DFT results

[DFT-r2SCAN] Hf6Co4SiGe5 in Cm: electronic DOS in a window of about ±0.4 eV centered on the Fermi energy = 0.584 states/eV per atom, energy of mixing ΔE_mix (reference states: Hf3Co2Si3 and Hf3Co2Ge3, both in space group Cmcm) = -10.27 meV per atom
[DFT-HSE06] Cs2ZnS2 in Ibam, Ba substituting for Cs, 1 in 12: calculated HOMO-LUMO gap = 0.000 eV